Computed values

Task: estimate the r²SCAN-D4//ωB97X-D3(BJ) result for the gas-phase ligand exchange RuH2F3 + AlH3 → RuH3F2 + AlH2F (remark: not checked against measurements; a species has a lower, rearranged form; a species is a high-lying doublet, not what would really form).
Answer: reaction enthalpy at 298 K -289.0 kJ/mol

Q: What does r²SCAN (VASP) give for O interstitial at the (111) ISF in Au in Fm-3m, No. 225?
A: The Bader charge of O (on the lowest site in the fault) is -0.9 e, the shortest O-Au distance (on the lowest site in the fault) is 2.141 Å, the Bader charge of O (far from the fault) is -0.9 e, the shortest O-Au distance (far from the fault) is 2.141 Å and the relaxation volume (far from the fault) is 14.8 Å³.

Task: estimate the HSE result for a vacant Zr site in zircon (ZrSiO4) (net spin 0 μB at charge -2 and 1 μB at charge -3) (remark: a lower electronic state was found; one charge is never the lowest (negative U); such values missed their lab check).
Answer: relaxation energy (charge -2, from the geometry of charge -3) 2.65 eV and relaxation energy (charge -3, from the geometry of charge -2) 4.54 eV

Task: estimate the r²SCAN result for layered hexagonal (held flat) AlN with Mg on 25% of the cation sites and Zr on 25% of the cation sites, with the dopants filling adjacent basal planes in turn (stress-free, Al24Mg12Zr12N48 cell) (remark: not checked against measurements).
Answer: energy relative to the wurtzite phase 31.8 meV per formula unit

Q: What does HSE06 on r²SCAN geometries give for an In atom (bonded to 6 O at 2.07 to 2.44 Å) in amorphous oxide with a metal composition of In:Ga:Zn = 1:2:1 (defect-free, quenched sample 8) (remark: such values missed their lab check, which had only other elements; a learned potential made the glass; the sign means little, as η is near 1)?
A: The quadrupole coupling C_Q of ¹¹⁵In is -131 MHz.

Task: estimate the r²SCAN+rVV10 result for the reaction O-Si(OEt)3* + N2H4 → O-Si(OEt)2(NHNH2)* + EtOH (co-reactant's ligand exchange; following O-H* + Si(OEt)4 → O-Si(OEt)3* + EtOH; the grafted Si is bonded to one O of the surface) on (101) face of α-cristobalite (SiO2) bearing 4.9 single silanols (≡Si–OH) per square nanometre (1.63 nm² cell).
Answer: lower bound on the transition state's imaginary frequency 278 cm-1

Task: estimate the r²SCAN with a full core hole result for an O atom (neighbours Ga at 1.87 Å (which has 4 O), Zn at 2.13 Å (5 O), Ga at 2.19 Å (5 O), In at 2.26 Å (6 O); 2.6 Å from the defect) at an O vacancy (charge +2; the missing O was bonded to 1 In and 2 Ga; nearest metals In at 2.2 Å, Ga at 2.4 Å, Ga at 2.8 Å, Ga at 2.9 Å and Zn at 3.0 Å) in amorphous In-Ga-Zn oxide (In:Ga:Zn = 1:3:2) (1 eV broadening, energy scale calibrated to ZnO's measured peak) (remark: such values missed their lab check; a learned potential made the glass).
Answer: peak energy of the O K-edge absorption (5th of 5 peaks) 546.4 eV

Q: What does HSE give for Rh at the Hf position in monoclinic HfO2 (charge -2, spin 1/2, about C1 symmetry, nucleus: O with 2 Hf at 2.00 to 2.09 Å and 1 Rh at 2.12 Å, 2.12 Å from the atom with the most spin)?
A: The net p spin on the atom (in its PAW sphere) is 0.007 electrons.

Q: What does RPBE-D3//r²SCAN+rVV10 give for TaCl5 adsorbed on bare AlN(10-10) (coverage 1.08 per nm², intact) (remark: not checked against measurements; partly dissociated, with a bond stretched by over 18%; at best metastable, as a reacted form is lower in r2SCAN+rVV10)?
A: The adsorption energy (negative if bound) is -5.16 eV.

Q: What does ωB97X-D3(BJ) give for the protonolysis channel of the gas-phase TaI5 + HN(CH3)2 reaction leading to Ta(N(CH3)2)I4 + HI?
A: The Ta-I distance (reacting bond in the first reactant) is 2.61 Å, the Ta-I Mayer bond order (reacting bond in the first reactant) is 1.26, the Hirshfeld charge on the Ta in the first reactant is 0.34 e, the H-N distance (reacting bond in the second reactant) is 1.01 Å and the H-N Mayer bond order (reacting bond in the second reactant) is 0.98.

Task: estimate the HSE result for Ir in an interstitial position in wurtzite GaN (charge 0, spin 1/2, about Cs symmetry, nucleus: Ga with 4 N at 1.91 to 1.96 Å, 4.28 Å from the atom with the most spin).
Answer: quadrupole coupling eQVzz/h of ⁶⁹Ga 3.91 MHz, field-gradient asymmetry η 0.88, net spin on the atom (in its Voronoi cell) 0.000 electrons, net s spin on the atom (in its PAW sphere) -0.001 electrons, net p spin on the atom (in its PAW sphere) -0.001 electrons and net d spin on the atom (in its PAW sphere) 0.001 electrons

Q: What does HSE06-D3(BJ)//r²SCAN+rVV10 with a ωB97M-V cluster correction give for the etch step (*Si)(*SiH)2Si• + CH2F2(g) → (*Si)(*SiH)2SiF + CH2F(g) (the dangling bond taking F from CH2F2) on Si(110) with a monolayer of H (one on each outermost Si atom) (1.25 nm² cell) (remark: r2SCAN+rVV10 missed its lab check on barriers; semilocal DFT tends to lower or remove radicals' barriers)?
A: The activation barrier (from the adsorbed state) is 1.24 eV, the transition-state energy (relative to the separated reactants) is 1.11 eV, the reverse barrier (from the adsorbed products) is 1.83 eV and the overall barrier (largest rise from any state to a later one, desorption included) is 1.24 eV.

Q: What does HSE give for a vacancy complexed with H in an interstitial position in diamond-cubic Ge (at the measured lattice, charge 0, spin 1/2, about Cs symmetry, nucleus: Ge with 3 Ge at 2.46 to 2.48 Å and 1 H at 2.75 Å, with the most spin) (remark: probably depends on the cell's size; sensitive to the k-mesh; rough, as it's sensitive to the k-mesh; the isotropic part lacks core polarization)?
A: The principal ⁷³Ge hyperfine value (smallest in size) is -153 MHz, the principal ⁷³Ge hyperfine value (middle in size) is -154 MHz and the principal ⁷³Ge hyperfine value (largest in size) is -201 MHz.

Q: What does r²SCAN on HSE06 geometries give for Ge at the Al position complexed with Ge at the Al position in corundum (Al2O3) (charge -1, spin 1/2, about C1 symmetry) (remark: this charge is never the stable one)?
A: The net spin on all the Al atoms is 0.01 electrons, the net spin on all the Ge atoms is 0.40 electrons and the net spin on all the O atoms is 0.58 electrons.

Q: What does RPBE+D4 give for diffusion of chlorine in bulk iridium (remark: the same calculation in r2SCAN missed its lab check)?
A: The activation energy including any defect formation is 4.20 eV.

Task: estimate the r²SCAN-D4/SMD//B3LYP-D4 result for splitting of Si(CH3)2(OH)–OSiH3 (a cluster mimicking low-k organosilica) at the Si–O bond by H2PO4⁻ under aqueous conditions (3 further explicit waters, etchant at 1 mol/L, associative path) (remark: this method missed its lab check; the change with temperature is unreliable).
Answer: log10 of the Eyring rate per bond in s⁻¹ (80 °C, 1 mol/L of etchant) -2.1 and log10 of the Eyring rate per bond in s⁻¹ (160 °C, 1 mol/L of etchant) -1.1